Crystal & Method & Heat of formation [eV atom⁻¹] \\
\hline
CsCl-type NdMg & r2SCAN & -0.13 \\